Simulation summary

crystal; space group; functional; remark; result
Pd4Cu4Zn; I4/mmm, no. 139; r2SCAN; -; ρ × λ (worst axis) 10.7 ×10⁻¹⁶ Ω m²
FrAcF4; P4/mmm; r2SCAN; -; "number of electrons in occupied 6d states per Ac atom 0.8; occupied Ac 6d band centre relative to the VBM -1.55 eV; number of electrons in occupied 5f states per Ac atom 0.4; occupied Ac 5f band centre relative to the VBM -1.02 eV; number of electrons in occupied 2p states per F atom 5.6; occupied F 2p band centre relative to the VBM -0.88 eV"
Cs2LiIrCl6; P-3m1, no. 164; r2SCAN+rVV10; -; effective mass of electrons 2.00 m0
NaFe2(HPO4)(PO4); P-1; r2SCAN+U; -; bulk modulus B_0 38 GPa
ordered MgTe0.75S0.25; Pmn21, no. 31; r2SCAN+rVV10; -; "elastic shear modulus 14.2 GPa; Young's modulus E 38.4 GPa; Poisson's coefficient ν 0.35; density ρ 3.51 g/cm3; modulus of hydrostatic compression 43.2 GPa; universal elastic anisotropy (A_U) 0.14"
Ag6TaNbTe8; P-4m2; r2SCAN+rVV10; -; "magnitude of the Nb quadrupole coupling constant 0.391 MHz; highest zero-field quadrupole resonance frequency of the Nb nuclei 0.065 MHz"
HfRhIrSn; F-43m, no. 216; r2SCAN; -; Rh spin moment magnitude (with SOC) 0.39 Bohr magnetons
NdSmO2(O2); Cm, no. 8; HSE06; 4f levels left out; calculated direct band gap 5.55 eV
Ba3MnN3; P63/m, no. 176; r2SCAN + SOC; -; "m_orb(Mn) for M ∥ c -0.017 Bohr magnetons; μ_orb of Mn (spins ∥ a) -0.001 Bohr magnetons"
VMnCo4Si2; R-3m, no. 166; r2SCAN; -; "number of electrons in occupied 3d states per V atom 4.0; occupied V 3d band centre relative to E_F -2.83 eV; number of electrons in occupied 3d states per Mn atom 5.8; occupied Mn 3d band centre relative to E_F -2.76 eV; number of electrons in occupied 3d states per Co atom 7.9; occupied Co 3d band centre relative to E_F -2.62 eV"
SrAuZn2Sn; Imm2, no. 44; r2SCAN; -; "average QTAIM charge of Sr 1.42 e; average QTAIM charge of Au -1.18 e; average QTAIM charge of Zn -0.08 e; average QTAIM charge of Sn -0.07 e"
Ti3Ru2Au; P4/mmm; r2SCAN; -; "imaginary part of the interband dielectric function at 3 eV 25; imaginary part of the interband dielectric function at 5 eV 12"